Task: estimate the LAK on r2SCAN geometries result for a Zn atom (bonded to 4 O; 3.77 Å from the defect) at an O vacancy holding one H (charge +1; as H on metal; the missing O was bonded to 2 Ga and 2 Zn; nearest metals Ga at 1.8 Å, Ga at 2.3 Å, Zn at 2.3 Å, Zn at 2.5 Å and Zn at 3.2 Å) in non-crystalline In–Ga–Zn oxide with [In]:[Ga]:[Zn] = 1:3:6 (remark: such values missed their lab check; a learned potential made the glass).
Answer: quadrupole coupling C_Q of ⁶⁷Zn 22.9 MHz

Task: estimate the HSE06 on r2SCAN geometries result for a Zn atom (bonded to 4 O; 3.55 Å from the defect) at an O vacancy holding one H (charge +1; as H on metal; the missing O was bonded to 4 Zn; nearest metals Zn at 2.0 Å, Zn at 2.0 Å, Zn at 2.0 Å, Zn at 3.0 Å and Zn at 3.4 Å) in non-crystalline In–Ga–Zn oxide with [In]:[Ga]:[Zn] = 1:1:4 (remark: such values missed their lab check; a learned potential made the glass).
Answer: quadrupole coupling C_Q of ⁶⁷Zn 24.4 MHz

Task: estimate the DFT (r2SCAN) result for a Zn atom (bonded to 4 O at 1.92 to 2.03 Å) in amorphous InGaZnO4 of low density (5.53 g/cm³) (defect-free, quenched sample 8) (remark: such values missed their lab check; a learned potential made the glass).
Answer: quadrupole coupling C_Q of ⁶⁷Zn 9.2 MHz and field-gradient asymmetry η 0.13

Task: estimate the r2SCAN with semicore states result for a Zn atom (bonded to 4 O at 1.96 to 2.04 Å) in non-crystalline In–Ga–Zn oxide with [In]:[Ga]:[Zn] = 2:1:2 (defect-free, quenched sample 3) (remark: such values missed their lab check; a learned potential made the glass).
Answer: quadrupole coupling C_Q of ⁶⁷Zn 11.3 MHz

Task: estimate the LAK on r2SCAN geometries result for a Zn atom (bonded to 3 O; 3.23 Å from the defect) at an O vacancy (charge 0; the missing O was bonded to 1 In, 1 Ga and 1 Zn; nearest metals Ga at 1.5 Å, Zn at 1.7 Å, In at 2.4 Å, Zn at 3.2 Å and In at 3.7 Å) in non-crystalline In–Ga–Zn oxide with [In]:[Ga]:[Zn] = 5:1:6 (remark: such values missed their lab check; a learned potential made the glass).
Answer: quadrupole coupling C_Q of ⁶⁷Zn 52.3 MHz

Q: What does HSE06 on r2SCAN geometries give for a Zn atom (bonded to 4 O; 2.90 Å from the defect) at interstitial H (charge +1; as a hydroxyl; nearest metals In at 2.6 Å, In at 2.7 Å, Zn at 2.9 Å, In at 3.2 Å and In at 3.3 Å) in amorphous In-Ga-Zn oxide (In:Ga:Zn = 4:2:3) (remark: such values missed their lab check; a learned potential made the glass)?
A: The quadrupole coupling C_Q of ⁶⁷Zn is 37.9 MHz.

Task: estimate the DFT (r2SCAN) result for a Zn atom (bonded to 4 O; 3.29 Å from the defect) at interstitial H (charge -1; as a hydroxyl; nearest metals Zn at 2.6 Å, Ga at 2.6 Å, In at 2.8 Å, Ga at 2.9 Å and Zn at 3.3 Å) in non-crystalline In–Ga–Zn oxide with [In]:[Ga]:[Zn] = 3:2:1 (remark: such values missed their lab check; a learned potential made the glass; metals trap two of the electrons, and in HSE06 such forms are almost never as stable as charge +1; includes a lasting rearrangement of the glass).
Answer: quadrupole coupling C_Q of ⁶⁷Zn 23.3 MHz and field-gradient asymmetry η 0.41

Task: estimate the HSE06 on r2SCAN geometries result for a Zn atom (bonded to 4 O at 1.88 to 2.04 Å) in non-crystalline In–Ga–Zn oxide with [In]:[Ga]:[Zn] = 1:3:2 (defect-free, quenched sample 4) (remark: such values missed their lab check; a learned potential made the glass).
Answer: quadrupole coupling C_Q of ⁶⁷Zn -24.5 MHz

Q: What does HSE06 on r2SCAN geometries give for a Zn atom (with a share of the trapped electrons; neighbours O at 1.94, 2.03 and 2.05 Å; nearest metal In at 2.80 Å; 1.71 Å from the defect) at an O vacancy (charge 0; the missing O was bonded to 1 In, 1 Ga and 2 Zn; nearest metals Zn at 1.7 Å, In at 1.7 Å, Ga at 2.0 Å, Zn at 2.4 Å and Zn at 3.5 Å) in amorphous In-Ga-Zn oxide (In:Ga:Zn = 2:1:3) (remark: such values missed their lab check; a learned potential made the glass; it may ionize in a larger cell; includes a lasting rearrangement of the glass; the sign means little, as η is near 1)?
A: The quadrupole coupling C_Q of ⁶⁷Zn is 21.5 MHz and the field-gradient asymmetry η is 0.89.

Task: estimate the DFT (r2SCAN) result for a Zn atom (bonded to 4 O and 1 H; to 4 O without the defect; 1.77 Å from the defect) at an O vacancy holding one H (charge -1; as H on metal; the missing O was bonded to 2 Ga and 1 Zn; nearest metals Ga at 1.7 Å, Zn at 1.8 Å, Ga at 2.5 Å, Zn at 3.1 Å and Zn at 3.3 Å) in amorphous ternary oxide containing gallium and zinc in a mole ratio of 1 to 5 (remark: such values missed their lab check; a learned potential made the glass; metals trap two of the electrons, and in HSE06 such forms are almost never as stable as charge +1).
Answer: quadrupole coupling C_Q of ⁶⁷Zn 20.5 MHz and field-gradient asymmetry η 0.60

Task: estimate the DFT (r2SCAN) result for a Zn atom (bonded to 4 O; 3.81 Å from the defect) at an O vacancy (charge 0; the missing O was bonded to 1 In, 2 Ga and 1 Zn; nearest metals In at 1.7 Å, Ga at 2.0 Å, Zn at 2.1 Å, Ga at 2.2 Å and In at 3.7 Å) in non-crystalline In–Ga–Zn oxide with [In]:[Ga]:[Zn] = 3:1:2 (remark: such values missed their lab check; a learned potential made the glass; it may ionize in a larger cell).
Answer: quadrupole coupling C_Q of ⁶⁷Zn 11.0 MHz and field-gradient asymmetry η 0.13

Q: What does LAK on r2SCAN geometries give for a Zn atom (bonded to 4 O; to 5 O without the defect; 2.29 Å from the defect) at an O vacancy (charge +2; the missing O was bonded to 1 In, 1 Ga and 2 Zn; nearest metals Zn at 2.0 Å, Zn at 2.3 Å, In at 2.6 Å, Ga at 2.9 Å and Ga at 3.2 Å) in non-crystalline In–Ga–Zn oxide with [In]:[Ga]:[Zn] = 5:1:3 (remark: such values missed their lab check; a learned potential made the glass; includes a lasting rearrangement of the glass)?
A: The quadrupole coupling C_Q of ⁶⁷Zn is 25.2 MHz.